We ran r2SCAN on scheelite-type rubidium perrhenate and found that its static permittivity is 4.8.
We ran r2SCAN+rVV10 on carbon diselenide (CSe2) (#136) (initialized in the P41212 phase) and found that its density is 3.146 g/cm³, its mean distance to the nearest neighbour is 1.692 Å, its lattice constant a is 6.495 Å, its lattice constant c is 4.252 Å and its shortest distance from C to another atom is 1.692 Å.
When Ta2FeZn (P4/mmm) is calculated with PBEsol, the elastic Debye temperature is 335.9 K.
When TiNi6Zn (P-6m2) is calculated with SevenNet-l3i5 (machine-learned potential), the lowest optical phonon at the zone centre (negative if imaginary) is 122.1 cm⁻¹.
We ran r2SCAN+rVV10 on Cr2Ga2S5 (#194) and found that its density of states within about 0.4 eV of the Fermi level is 0.347 states/eV per atom, its spin polarisation near the Fermi level is 72.02 % and its largest spin moment on one atom is 3.739 μB.
When VFeIrNi (#47) ((001) in-plane biaxial strain of +0.5%) is calculated with PBEsol (remark: doubtful), the longest distance from V to its first shell of neighbours is 2.580 Å and the strain normal to the (001) plane is -0.462 %.
When anti-K2NiF4-type Sr4Sb2O is calculated with PBEsol, the hole mass (harmonic mean over directions) is 0.259 m_e.
When Sr2MoO5 (#107) is calculated with G0W0+BSE, the binding energy of the lowest direct exciton is 2.136 eV, the energy of the lowest bright exciton is 3.427 eV and the refractive index at 589 nm with excitons is 1.856.
We ran rev-vdW-DF2 on Al2SeS (#187) and found that its calculated smallest direct gap is 2.260 eV.
We ran PBEsol on TiZr5N5 (#12) and found that its energy of formation is -1.78 eV/atom.
When YPdAl5 (P4/mmm) is calculated with LDA, the density of states within about 0.2 eV of the Fermi level is 0.319 states/eV per atom.
When LiYbAg2P2 (#164) is calculated with PET-OMat-S (machine-learned potential), the bulk modulus is 79 GPa.
When CuSe (C2/m) is calculated with MACE-MPA-0 (machine-learned potential), the energy of formation is -0.07 eV/atom. In experiments on CuSe (α, P63/mmc), the formation enthalpy is -39.5 kJ/mol, or -0.205 eV/atom (298.15 K, direct synthesis calorimetry).
We ran HSE06 on MnCo6 (#12) and found that its net moment is 2.06 μB/atom.
We ran r2SCAN on NbMoW2Ru4Co8 (#107) (pressure: 2.5 GPa) and found that its volume is 12.3 Å³/atom.
When ZrPd2Co (#123) is calculated with SCAN+rVV10, the calculated band gap is 0.00 eV.
When NbSn2PtS8 (#10) is calculated with r2SCAN+rVV10, the density is 5.044 g/cm³, the mean distance to the nearest neighbour is 2.494 Å, the lattice constant a is 6.210 Å, the lattice constant b is 3.587 Å, the lattice constant c is 11.55 Å and the β of the conventional cell is 90.06 °.
When OsF2I2 (#65) is calculated with r2SCAN (remark: doubtful: it includes the strain energy of another functional's geometry), the energy of formation is -1.05 eV/atom.
When InGaO3 (#36) ((010) in-plane biaxial strain of +2%) is calculated with rev-vdW-DF2, the hole mass (harmonic mean over directions) is 1.558 m_e, the energy relative to the unstrained cell is 7.104 meV/atom and the mean in-plane stress, positive in tension is 4.550 GPa.
We ran HSEsol on VSn4S10 (#164) (at the lattice parameters of VSn4Se10) and found that its largest spin moment on one atom is 1.377 μB.
We ran LAK on SnPbSi4CGe5 (#146) and found that its density of states within about 0.4 eV of the Fermi level is 0.108 states/eV per atom.
We ran PBEsol+DMFT on CoNi (#166) and found that its largest lasting moment of a d shell in the paramagnet is 0.938 μB, its largest instantaneous moment of a d shell is 1.660 μB and its mass enhancement of the quasiparticles is 2.366.
We ran r2SCAN on Zr2NbW8 (#12) (pressure: 6 GPa) and found that its density of states within about 0.4 eV of the Fermi level is 0.595 states/eV per atom.
We ran rVV10 on Ge2H6O2S (#63) (uniaxial ε_[010] = -2.25%, ε_⊥ = 0) and found that its calculated smallest direct gap is 2.690 eV.
When MoAu2 (#63) is calculated with EAM (force field), the shear modulus (Hill average) is 29.13 GPa, the Young's modulus (Hill average) is 82.15 GPa, the Poisson's ratio (Hill average) is 0.410, the longitudinal speed of sound in a polycrystal is 3.498 km/s, the transverse speed of sound in a polycrystal is 1.365 km/s and the elastic Debye temperature is 178.0 K.
When LiGe2P3 (#44) is calculated with PET-OMAD-S (machine-learned potential), the lowest optical phonon at the zone centre (negative if imaginary) is 95.83 cm⁻¹.
We ran PET-OMat-S (machine-learned potential) on Li10SiP2Se12 (#105) (+0.5% uniaxial strain parallel to [100]) and found that its volume is 22.8 Å³/atom.
When C8H4Cr2S8P2 (#64) is calculated with r2SCAN (remark: doubtful: it includes the strain energy of another functional's geometry), the energy of formation is 0.40 eV/atom.
When UVC2 (#62) is calculated with r2SCAN, the volume is 11.9 Å³/atom.
When delafossite copper indium oxide is calculated with HLE16, the mean electron mass is 0.41 m_e.
We ran HSE06+BSE on CsKSF6 (#149) (at the lattice parameters of CsKSeF6) and found that its binding energy of the lowest direct exciton is 2.301 eV, its energy of the lowest bright exciton is 2.996 eV, its onset of strong absorption (10 per μm) is 2.907 eV, its reflectance at 589 nm is 5.743 % and its refractive index at 589 nm is 1.630.
We ran PBEsol on Co3RuAl2 (#8) and found that its mean distance from the Ru site to its 12 nearest neighbours is 2.589 Å.